## Ta3Mo2CN4 in P3m1
BEEF-vdW results
electronic density of states near the Fermi level (within about 0.2 eV): 0.245 states/eV per atom

## copper gallium telluride (CuGaTe₂) in I4/mcm
GGA-PBEsol results
electronic density of states near the Fermi level (within about 0.2 eV): 0.390 states/eV per atom

## YCu3Al2 in Cmmm
BEEF-vdW results
electronic density of states near the Fermi level (within about 0.2 eV): 0.405 states/eV per atom

## Sr₃C in Cmme, at p = 0.5 GPa
optB88-vdW results
electronic density of states near the Fermi level (within about 0.2 eV): 1.015 states/eV per atom

## Rh3NiAl6 in Amm2, at 4 GPa
BEEF-vdW results
electronic density of states near the Fermi level (within about 0.2 eV): 0.443 states/eV per atom

## Nb6AlGa in Pm-3, on the lattice of Nb6AlSn
HSE06 results
electronic density of states near the Fermi level (within about 0.2 eV): 0.960 states/eV per atom

## La₂Ni₄CuSi₃ in P4̄m2
r²SCAN results
electronic density of states near the Fermi level (within about 0.2 eV): 0.650 states/eV per atom

## Cu6In2SnSb in Pmm2
GGA-PBEsol results
electronic density of states near the Fermi level (within about 0.2 eV): 0.307 states/eV per atom

## BaPbTa₂O₆ in P4/mmm, biaxially strained by -1% in the (001) plane
v2-sregTM results
electronic density of states near the Fermi level (within about 0.2 eV): 0.334 states/eV per atom

## NiAu₄ in Immm, at the lattice parameters of PdAu₄
rVV10 results
electronic density of states near the Fermi level (within about 0.2 eV): 0.636 states/eV per atom

## Sc₄IrAg₂Zn in R3̄m, at p = 12 GPa
r²SCAN results
electronic density of states near the Fermi level (within about 0.2 eV): 0.612 states/eV per atom

## B2 TiRu in Pm3̄m
r²SCAN results
electronic density of states near the Fermi level (within about 0.2 eV): 0.222 states/eV per atom
average band velocity magnitude at E_F: 7.463 10⁵ m/s

## CeNi₂Al₃ in P6/mmm
GGA-PBEsol results
electronic density of states near the Fermi level (within about 0.2 eV): 0.939 states/eV per atom

## Mg₄RuAu₃ in P4/mmm
BEEF-vdW results
electronic density of states near the Fermi level (within about 0.2 eV): 0.576 states/eV per atom

## CeLaCd3Pb3 in P-4m2, +1.2% biaxial strain in the (100) plane
r²SCAN results
electronic density of states near the Fermi level (within about 0.2 eV): 1.072 states/eV per atom
strain energy: 1.865 meV per atom
half-trace of the in-plane stress tensor (compression negative): 0.949 GPa

## Cr₂HgN in Pmmn, at the lattice parameters of Cr₂AuN
GGA-PBEsol results
remark: doubtful
electronic density of states near the Fermi level (within about 0.2 eV): 0.651 states/eV per atom
spin polarisation of the electronic states near the Fermi level: -1.51 %
largest atomic spin magnetic moment: 0.920 μB